Calculated properties

- ErMoO4F [P21/c, no. 14], hydrogen interstitial: r2SCAN with HSE06 band edges number of unpaired electrons in the +1 charge state 0.00, number of unpaired electrons in the 0 charge state 1
- strontium disulfide [I4/mcm, no. 140], substitutional selenium on the sulfur site: r2SCAN with HSE06 band edges number of unpaired electrons in the 0 charge state 0.00, number of unpaired electrons in the -1 charge state 1, number of unpaired electrons in the -2 charge state 0.00
- T-yttrium orthotantalate [I41/a, no. 88], substitutional zirconium on the yttrium site: r2SCAN with HSE06 band edges number of unpaired electrons in the +1 charge state 0.00, number of unpaired electrons in the 0 charge state 1, number of unpaired electrons in the -1 charge state 0.00, number of unpaired electrons in the -3 charge state 0.00
- chalcopyrite ZnSiSb2, antimony interstitial: r2SCAN+rVV10 with HSE06 band edges number of unpaired electrons in the +1 charge state 0.00, number of unpaired electrons in the 0 charge state 1, number of unpaired electrons in the -1 charge state 0.00
- Na3Ag3W2O6F6 [R-3], Ni on W's site: r2SCAN with HSE06 band edges number of unpaired electrons in the +2 charge state 0.00, number of unpaired electrons in the +1 charge state 1, number of unpaired electrons in the 0 charge state 2, number of unpaired electrons in the -1 charge state 1, number of unpaired electrons in the -2 charge state 0.00, number of unpaired electrons in the -4 charge state 2
- α-MoO3 [Pnma], O vacancy, site 4c at 0.23 0.25 0.03: r2SCAN+rVV10 with HSE06 band edges (remark: further charges may be stable) number of unpaired electrons in the +2 charge state 0.00, number of unpaired electrons in the +1 charge state 1
- Mg4TeSe2S [P-4m2, no. 115], sulfur-on-selenium antisite: r2SCAN+rVV10 with HSE06 band edges number of unpaired electrons in the +1 charge state 1, number of unpaired electrons in the 0 charge state 0.00
- potassium hexafluoroarsenate(V) [R-3m, no. 166], substitutional barium on the potassium site: r2SCAN with HSE06 band edges number of unpaired electrons in the +1 charge state 0.00, number of unpaired electrons in the 0 charge state 1, number of unpaired electrons in the -1 charge state 0.00